Computed values

compound; symmetry; functional; ΔE_mix vs. F4̄3m MgHfRhGa and F4̄3m MgZrRhGa [meV atom⁻¹]
Ga₂HfMg₂Rh₂Zr; No. 115; PET-OMat-S (machine-learned potential); -1.178